1. Ti<sub>6</sub>CBi [No. 166]: DFT (r2SCAN) (remark: metallic, and in good metals electrons carry most of the heat) B/G ratio 1.69, v<sub>l</sub> 6.04 km s⁻¹, S-wave velocity V<sub>S</sub> 3.47 km s⁻¹, average elastic wave velocity v<sub>m</sub> 3.86 km s⁻¹, Debye temperature 448 K, lower limit of lattice thermal conductivity 1.1 W/(m·K)
2. Ga<sub>3</sub>HfCl<sub>7</sub> [No. 8]: hybrid DFT (HSE06) theoretical minimum direct energy gap 3.58 eV, theoretical SOC-corrected band gap 3.47 eV, theoretical min. direct gap (incl. SOC) 3.57 eV
3. Sr<sub>3</sub>Al<sub>2</sub>VO<sub>9</sub> [No. 164]: DFT (r2SCAN) Al 3p orbital occupancy per atom 0.6, normalized first moment of the occupied Al 3p projected density of states about E<sub>F</sub> -4.04 eV, V 3d orbital occupancy per atom 2.9, normalized first moment of the occupied V 3d projected density of states about E<sub>F</sub> -3.94 eV, O 2p orbital occupancy per atom 5.1, normalized first moment of the occupied O 2p projected density of states about E<sub>F</sub> -2.38 eV
4. RbPuTe<sub>2</sub> [No. 166]: r2SCAN+rVV10 formation energy from the elements -1.46 eV/atom
5. LaPt4Zn6 [P-6m2]: DFT (r2SCAN) interband part of Im ε(ω) at a photon energy of 3 eV 9.7, interband part of Im ε(ω) at a photon energy of 5 eV 5.9
6. TlTi2Br6 [C2/m]: r2SCAN+U+rVV10 net magnetic moment μ 0.33 μB per atom
7. LaWO4Br [C2/m]: DFT (r2SCAN) formation energy from the elements -2.77 eV/atom
8. Ca2RhSn2 [C2/m]: DFT (r2SCAN) shear modulus 25.3 GPa, Young's modulus 66.3 GPa, Poisson's ratio ν 0.31, volumetric mass density 5.48 g cm⁻³, hydrostatic bulk modulus 58.5 GPa, A^U 0.17